formula, symmetry, functional, result, measured
Ra2CuV2F12, P1, r2SCAN+U shifted to the HSE06 gap, RI at 589 nm (vibration direction 46° from a) 1.57; RI at 589 nm (vibration direction 28° from b) 1.60; RI at 589 nm (vibration direction 47° from a) 1.62, -
C4H20MnN4Te2, C2/c, r2SCAN+rVV10 shifted to the HSE06 gap, refractive index along the b axis at 589 nm 1.86; RI at 589 nm (47° from the c axis) 1.91; RI at 589 nm (vibration direction 27° from a) 2.05, -
C12H13CuN3O6, P-1, r2SCAN+rVV10 shifted to the HSE06 gap, RI at 589 nm (vibration direction 30° from a) 1.61; RI at 589 nm (vibration direction 31° from b) 1.95; RI at 589 nm (14° from the c axis) 2.71, -
Mg2AuAlSe4, I-42m, r2SCAN+rVV10 shifted to the HSE06 gap, refractive index perpendicular to the c axis at 589 nm 2.61; refractive index at 589 nm for light polarized along c 2.49, -
Rb3TlW2S8, P-3m1, r2SCAN+rVV10 shifted to the HSE06 gap, refractive index perpendicular to the c axis at 589 nm 2.69; refractive index at 589 nm for light polarized along c 2.59, -
CaMn2O(PO4)2, Pnma, r2SCAN+U shifted to the HSE06 gap, refractive index na at 589 nm 2.08; refractive index along the b axis at 589 nm 2.32; refractive index at 589 nm for light polarized along c 2.15, -
Rb2TlAlSb2, Ibam, r2SCAN+rVV10 shifted to the HSE06 gap, refractive index na at 589 nm 5.43; refractive index along the b axis at 589 nm 3.50; refractive index at 589 nm for light polarized along c 4.69, -
NbSe2I2, C2/m, r2SCAN+rVV10 shifted to the HSE06 gap, RI at 589 nm (40° from the c axis) 2.73; refractive index along the b axis at 589 nm 3.10; RI at 589 nm (vibration direction 20° from a) 3.21, -
Na6PbO5, I4mm, r2SCAN shifted to the HSE06 gap, refractive index perpendicular to the c axis at 589 nm 1.89; refractive index at 589 nm for light polarized along c 1.85, -
BiAuOS, P21, r2SCAN shifted to the HSE06 gap, RI at 589 nm (38° from the c axis) 3.08; refractive index along the b axis at 589 nm 3.17; RI at 589 nm (vibration direction 30° from a) 3.24, -
BaTeO4, I41/a, r2SCAN shifted to the HSE06 gap, refractive index perpendicular to the c axis at 589 nm 1.84; refractive index at 589 nm for light polarized along c 1.83, -
RbScCr2O8, Pnma, r2SCAN shifted to the HSE06 gap, refractive index na at 589 nm 2.09; refractive index along the b axis at 589 nm 2.10; refractive index at 589 nm for light polarized along c 2.08, -
(H3O)Sc(H5O2)F5·2H2O, Pc, r2SCAN+rVV10 shifted to the HSE06 gap, refractive index along the b axis at 589 nm 1.41; n(589 nm) nearly ⊥ bc 1.42; RI at 589 nm (8° from the c axis) 1.43, -
AlN, R3m, r2SCAN shifted to the HSE06 gap, refractive index perpendicular to the c axis at 589 nm 2.03; refractive index at 589 nm for light polarized along c 2.05, "AlN (P63mc): refractive index 2.2 (at 400 nm, in the basal plane, 300 K); AlN (hexagonal, P63mc): refractive index 2.2 (single crystal, at 589 nm, along c)"
AgAsS2, Cc, r2SCAN shifted to the HSE06 gap, RI at 589 nm (vibration direction 13° from a) 3.08; RI at 589 nm (12° from the c axis) 3.50; refractive index along the b axis at 589 nm 3.61, "AgAsS2 (trechmannite, R-3): refractive index 2.6 (single crystal, at 589 nm, in the basal plane)"
Mn2OF3, Imma, r2SCAN+U shifted to the HSE06 gap, refractive index na at 589 nm 3.33; refractive index along the b axis at 589 nm 2.58; refractive index at 589 nm for light polarized along c 3.98, -
Li4P2O8·4H2O, P21/c, r2SCAN shifted to the HSE06 gap, refractive index along the b axis at 589 nm 1.49; RI at 589 nm (8° from the c axis) 1.49; n(589 nm) nearly ⊥ bc 1.54, -
NiScF5, C2/c, r2SCAN+U shifted to the HSE06 gap, refractive index at 589 nm for light polarized along c 1.51; refractive index along the b axis at 589 nm 1.53; refractive index along a* (λ = 589 nm) 1.57, -
YbSnBr4, P2/m, r2SCAN+rVV10 shifted to the HSE06 gap, n(589 nm) nearly ⊥ bc 2.05; refractive index along the b axis at 589 nm 2.26; RI at 589 nm (6° from the c axis) 2.33, -
SrMoF5, C2/c, r2SCAN+U shifted to the HSE06 gap, refractive index at 589 nm for light polarized along c 1.50; refractive index along the b axis at 589 nm 1.51; refractive index along a* (λ = 589 nm) 1.53, -
Li3BiZn2O6, C2/m, r2SCAN shifted to the HSE06 gap, principal refractive index at 589 nm (axis nearly normal to the ab plane) 1.99; refractive index along the b axis at 589 nm 2.05; RI at 589 nm (vibration direction 6° from a) 2.06, -
K3NaTl4Br8, R-3m, r2SCAN+rVV10 shifted to the HSE06 gap, refractive index perpendicular to the c axis at 589 nm 1.96; refractive index at 589 nm for light polarized along c 1.98, -
Gd2Hf2O5S2, I4/mmm, r2SCAN shifted to the HSE06 gap, refractive index perpendicular to the c axis at 589 nm 2.25; refractive index at 589 nm for light polarized along c 2.24, -
C13H14F3NO3, P21, r2SCAN+rVV10 shifted to the HSE06 gap, RI at 589 nm (vibration direction 25° from a) 1.60; refractive index along the b axis at 589 nm 1.67; RI at 589 nm (38° from the c axis) 1.71, -
TlNiInCl6, P312, r2SCAN+U+rVV10 shifted to the HSE06 gap, refractive index perpendicular to the c axis at 589 nm 1.88; refractive index at 589 nm for light polarized along c 1.90, -
Na2Nb2(P2O7)3, P63/m, r2SCAN shifted to the HSE06 gap, refractive index perpendicular to the c axis at 589 nm 1.74; refractive index at 589 nm for light polarized along c 1.67, -
Bi2Sn3S8, C2/m, r2SCAN shifted to the HSE06 gap with spin–orbit coupling, "n(589 nm, E ⊥ ab) 2.55; refractive index along the b axis at 589 nm 3.32; refractive index na at 589 nm 3.37", -
Ba2CuGe2O7, P-421m, r2SCAN shifted to the HSE06 gap, refractive index perpendicular to the c axis at 589 nm 1.75; refractive index at 589 nm for light polarized along c 1.72, -
HfTaVO6, P42nm, r2SCAN+U shifted to the HSE06 gap, refractive index perpendicular to the c axis at 589 nm 2.15; refractive index at 589 nm for light polarized along c 2.24, -
C14H10FNO2, P-1, r2SCAN+rVV10 shifted to the HSE06 gap, RI at 589 nm (vibration direction 33° from a) 1.68; RI at 589 nm (44° from the c axis) 1.86; RI at 589 nm (vibration direction 45° from b) 2.03, -
C3H3Br2Cu2N3, P63mc, r2SCAN+rVV10 shifted to the HSE06 gap, refractive index perpendicular to the c axis at 589 nm 2.49; refractive index at 589 nm for light polarized along c 2.36, -
RbLi2BiCl6, R-3, r2SCAN+rVV10 shifted to the HSE06 gap, refractive index perpendicular to the c axis at 589 nm 1.82; refractive index at 589 nm for light polarized along c 1.78, -